r2SCAN+rVV10 run on Ba₃Si₄P₆ (space group P2₁/m, #11) finished: net magnetization = 0.00 μB/atom
r2SCAN+rVV10 run on Zr4Al2S (space group Amm2) finished: net magnetization = 0.00 μB/atom
HSE06 hybrid DFT run on KInTe₂ (space group I4/mcm, #140) finished: net magnetization = 0.00 μB/atom
r2SCAN meta-GGA run on RbLiZn₃O₄ (space group Cm, #8) finished: net magnetization = 0.00 μB/atom
rev-vdW-DF2 run on Sb₄O₅Br₂ (space group P2₁/c, #14) finished: net magnetization = 0.00 μB/atom
HSE06 hybrid DFT run on monoclinic ZrMo₂O₈ (space group C2/c, #15) finished: net magnetization = 0.00 μB/atom
HSE06 hybrid DFT run on SrPrVO₄ (space group I4mm, #107) (remark: 4f moments left out) finished: net magnetization = 0.00 μB/atom
r2SCAN meta-GGA run on Ag₂InAlSe₂S₂ (space group C2, #5) finished: net magnetization = 0.00 μB/atom
r2SCAN meta-GGA run on Ti₆C₄As (space group Cmcm, #63) finished: net magnetization = 0.00 μB/atom
r2SCAN meta-GGA run on ScTa₂C₃ (space group Immm, #71) finished: net magnetization = 0.00 μB/atom
r2SCAN+rVV10 run on CdGaSbS (space group Pmn2₁, #31) finished: net magnetization = 0.00 μB/atom
r2SCAN meta-GGA run on Lu₅In₃ (space group P6₃/mcm, #193) finished: net magnetization = 0.00 μB/atom
r2SCAN meta-GGA run on Cs₁₂Rb (space group Im3̄, #204) finished: net magnetization = 0.00 μB/atom
r2SCAN meta-GGA run on TiV₂O₇ (space group Pa3̄, #205) finished: net magnetization = 0.00 μB/atom
r2SCAN+U run on ZnMnSi2O6 (space group P21/c) (remark: the magnetic order is undecided) finished: net magnetization = 0.00 μB/atom
r2SCAN+U+rVV10 run on VB₂O₄ (space group P2₁/c, #14) finished: net magnetization = 0.00 μB/atom
r2SCAN meta-GGA run on ZnSbO3 (space group R3) finished: net magnetization = 0.00 μB/atom
r2SCAN meta-GGA run on CaSeO4 (space group Pbcn) finished: net magnetization = 0.00 μB/atom
r2SCAN meta-GGA run on Ca₂Pd₂Ge (space group Fdd2, #43) finished: net magnetization = 0.00 μB/atom
r2SCAN meta-GGA run on NaI₃O₈ (space group P4̄, #81) finished: net magnetization = 0.00 μB/atom
HSE06 hybrid DFT run on RbCO₂N₄ (space group C2/c, #15) finished: net magnetization = 0.00 μB/atom
r2SCAN meta-GGA run on Ba₂La₂MgZr₃O₁₂ (space group P1, #1) finished: net magnetization = 0.00 μB/atom
r2SCAN meta-GGA run on HfTi3N (space group Pmn21) finished: net magnetization = 0.00 μB/atom
r2SCANh run on Mg₃TeO₆ (space group R3̄, #148) finished: net magnetization = 0.00 μB/atom
r2SCAN meta-GGA run on Cu₂SiSe₃ (space group Cc, #9) finished: net magnetization = 0.00 μB/atom
r2SCAN+rVV10 run on CaGeSe₂ (space group P4/mmm, #123) finished: net magnetization = 0.00 μB/atom
rev-vdW-DF2 run on AgBiTe₂ (space group R3̄m, #166) finished: net magnetization = 0.00 μB/atom
r2SCAN meta-GGA run on ZrNb₃In₂C₂ (space group P3m1, #156) finished: net magnetization = 0.00 μB/atom
r2SCAN+rVV10 run on RbGa3 (space group I-4m2) finished: net magnetization = 0.00 μB/atom
r2SCAN meta-GGA run on MgV₄Os₅ (space group P4/mmm, #123) (remark: the magnetic order is undecided) finished: net magnetization = 0.06 μB/atom
r2SCAN+rVV10 run on BaZn3Al2 (space group P6/mmm) finished: net magnetization = 0.00 μB/atom
r2SCAN meta-GGA run on Nd11Ru4In9 (space group Cmmm) (remark: 4f moments left out) finished: net magnetization = 0.00 μB/atom